Computed values

[transition-state theory on ωB97M(2)//PBE0-D3(BJ)] gas-phase reaction GeH4 + HF → GeH3F + H2 (remark: not checked against measurements; a structure keeps a stray imaginary mode; the barrier from the reactants' complex may be much higher): log10 of the effective first-order rate constant in s⁻¹ for 100 Pa of coreactant at 200 °C = -14.2, log10 of the effective first-order rate constant in s⁻¹ for 100 Pa of coreactant at 300 °C = -10.9, log10 of the effective first-order rate constant in s⁻¹ for 100 Pa of coreactant at 400 °C = -8.6
[transition-state theory on PBE0-D3(BJ)] gas-phase reaction Zn(NEtMe)2 + H2O → Zn(NEtMe)(OH) + HNEtMe (remark: not checked against measurements; the saddle lies below the separated products; the reactants first form a complex; the barrier from the reactants' complex may be much higher): log10 of the effective first-order rate constant in s⁻¹ for 100 Pa of coreactant at 200 °C = 5.3, log10 of the effective first-order rate constant in s⁻¹ for 100 Pa of coreactant at 300 °C = 4.8, log10 of the effective first-order rate constant in s⁻¹ for 100 Pa of coreactant at 400 °C = 4.5
[transition-state theory on PBE0-D3(BJ)] gas-phase reaction WCp2H2 + HF → WCp2HF + H2 (remark: not checked against measurements; the barrier from the reactants' complex may be much higher): log10 of the effective first-order rate constant in s⁻¹ for 100 Pa of coreactant at 200 °C = -15.4, log10 of the effective first-order rate constant in s⁻¹ for 100 Pa of coreactant at 300 °C = -12.1, log10 of the effective first-order rate constant in s⁻¹ for 100 Pa of coreactant at 400 °C = -9.8
[transition-state theory on CCSD(T)//PBE0-D3(BJ)] the gas-phase reaction SiH2I2 + H2O → SiHI2(OH) + H2 (remark: not checked against measurements; the barrier from the reactants' complex may be much higher): log10 of the effective first-order rate constant in s⁻¹ for 100 Pa of coreactant at 200 °C = -13.4, log10 of the effective first-order rate constant in s⁻¹ for 100 Pa of coreactant at 300 °C = -10.6, log10 of the effective first-order rate constant in s⁻¹ for 100 Pa of coreactant at 400 °C = -8.6
[transition-state theory on ωB97M-V//PBE0-D3(BJ)] gas-phase reaction Ir(Me-amd)(C2H4)2 + NH3 → Ir(NH2)(C2H4)2 + HMe-amd, Me-amd: N,N'-dimethylacetamidinato (remark: not checked against measurements; the saddle lies below the separated products; the reactants first form a complex; the barrier from the reactants' complex may be much higher): log10 of the effective first-order rate constant in s⁻¹ for 100 Pa of coreactant at 200 °C = -6.8, log10 of the effective first-order rate constant in s⁻¹ for 100 Pa of coreactant at 300 °C = -4.0, log10 of the effective first-order rate constant in s⁻¹ for 100 Pa of coreactant at 400 °C = -2.1
[transition-state theory on r²SCAN-D4//PBE0-D3(BJ)] gas-phase reaction SiMe3Cl + HF → SiMe3F + HCl (remark: not checked against measurements; the barrier from the reactants' complex may be much higher): log10 of the effective first-order rate constant in s⁻¹ for 100 Pa of coreactant at 200 °C = -7.7, log10 of the effective first-order rate constant in s⁻¹ for 100 Pa of coreactant at 300 °C = -5.9, log10 of the effective first-order rate constant in s⁻¹ for 100 Pa of coreactant at 400 °C = -4.6
[transition-state theory on r²SCAN-D4//PBE0-D3(BJ)] gas-phase reaction CoCl2 + H2 → CoHCl + HCl (remark: not checked against measurements; the saddle lies below the separated products; oxidative addition wasn't searched): log10 of the effective first-order rate constant in s⁻¹ for 100 Pa of coreactant at 200 °C = -9.5, log10 of the effective first-order rate constant in s⁻¹ for 100 Pa of coreactant at 300 °C = -6.6, log10 of the effective first-order rate constant in s⁻¹ for 100 Pa of coreactant at 400 °C = -4.8
[transition-state theory on PBE0-D3(BJ)] gas-phase reaction AlI3 + H2S → AlI2(SH) + HI (remark: not checked against measurements; the saddle lies below the separated products; the barrier from the reactants' complex may be much higher): log10 of the effective first-order rate constant in s⁻¹ for 100 Pa of coreactant at 200 °C = 2.3, log10 of the effective first-order rate constant in s⁻¹ for 100 Pa of coreactant at 300 °C = 2.4, log10 of the effective first-order rate constant in s⁻¹ for 100 Pa of coreactant at 400 °C = 2.5
[transition-state theory on ωB97M(2)//PBE0-D3(BJ)] gas-phase reaction SnMe(NMe2)3 + H2O → Sn(NMe2)3(OH) + CH4 (remark: not checked against measurements; the barrier from the reactants' complex may be much higher): log10 of the effective first-order rate constant in s⁻¹ for 100 Pa of coreactant at 200 °C = -13.2, log10 of the effective first-order rate constant in s⁻¹ for 100 Pa of coreactant at 300 °C = -10.5, log10 of the effective first-order rate constant in s⁻¹ for 100 Pa of coreactant at 400 °C = -8.5
[transition-state theory on ωB97M(2)//PBE0-D3(BJ)] the gas-phase reaction SiH3Cl + HF → SiH2FCl + H2 (remark: not checked against measurements; the barrier from the reactants' complex may be much higher): log10 of the effective first-order rate constant in s⁻¹ for 100 Pa of coreactant at 200 °C = -10.1, log10 of the effective first-order rate constant in s⁻¹ for 100 Pa of coreactant at 300 °C = -7.8, log10 of the effective first-order rate constant in s⁻¹ for 100 Pa of coreactant at 400 °C = -6.1
[transition-state theory on PBE0-D3(BJ)] gas-phase reaction SnCl4 + H2O → SnCl3(OH) + HCl (remark: not checked against measurements; the saddle lies below the separated products; the barrier from the reactants' complex may be much higher): log10 of the effective first-order rate constant in s⁻¹ for 100 Pa of coreactant at 200 °C = -3.0, log10 of the effective first-order rate constant in s⁻¹ for 100 Pa of coreactant at 300 °C = -1.9, log10 of the effective first-order rate constant in s⁻¹ for 100 Pa of coreactant at 400 °C = -1.1
[transition-state theory on ωB97M-V//PBE0-D3(BJ)] gas-phase reaction NiBr2 + H2 → NiHBr + HBr (remark: not checked against measurements; the saddle lies below the separated products; the program warned about an electronic state; oxidative addition wasn't searched): log10 of the effective first-order rate constant in s⁻¹ for 100 Pa of coreactant at 200 °C = -7.0, log10 of the effective first-order rate constant in s⁻¹ for 100 Pa of coreactant at 300 °C = -4.6, log10 of the effective first-order rate constant in s⁻¹ for 100 Pa of coreactant at 400 °C = -3.0
[transition-state theory on ωB97M-V//PBE0-D3(BJ)] gas-phase reaction La(OiPr)3 + H2O → La(OH)(OiPr)2 + iPrOH (remark: not checked against measurements; the saddle lies below the separated products; the reactants first form a complex; the barrier from the reactants' complex may be much higher; at the collision or kT/h limit): log10 of the effective first-order rate constant in s⁻¹ for 100 Pa of coreactant at 400 °C = 6.9
[transition-state theory on ωB97M(2)//PBE0-D3(BJ)] gas-phase reaction WF6 + H2O → WF5(OH) + HF (remark: not checked against measurements; the barrier from the reactants' complex may be much higher): log10 of the effective first-order rate constant in s⁻¹ for 100 Pa of coreactant at 200 °C = -5.5, log10 of the effective first-order rate constant in s⁻¹ for 100 Pa of coreactant at 300 °C = -4.0, log10 of the effective first-order rate constant in s⁻¹ for 100 Pa of coreactant at 400 °C = -3.0
[transition-state theory on PBE0-D3(BJ)] gas-phase reaction Ir(C5Me5)(cod) + NH3 → Ir(NH2)(cod) + C5Me5H, cod: 1,5-cyclooctadiene (remark: not checked against measurements; the saddle lies below the separated products; the functionals disagree widely; a species has a lower, rearranged form; the barrier from the reactants' complex may be much higher): log10 of the effective first-order rate constant in s⁻¹ for 100 Pa of coreactant at 200 °C = -17.9, log10 of the effective first-order rate constant in s⁻¹ for 100 Pa of coreactant at 300 °C = -14.5, log10 of the effective first-order rate constant in s⁻¹ for 100 Pa of coreactant at 400 °C = -12.2
[transition-state theory on ωB97M-V//PBE0-D3(BJ)] gas-phase reaction In(acac)3 + HF → InF(acac)2 + Hacac, acac: acetylacetonato (remark: not checked against measurements; the saddle lies below the separated products; the barrier from the reactants' complex may be much higher): log10 of the effective first-order rate constant in s⁻¹ for 100 Pa of coreactant at 200 °C = 1.2, log10 of the effective first-order rate constant in s⁻¹ for 100 Pa of coreactant at 300 °C = 1.4, log10 of the effective first-order rate constant in s⁻¹ for 100 Pa of coreactant at 400 °C = 1.5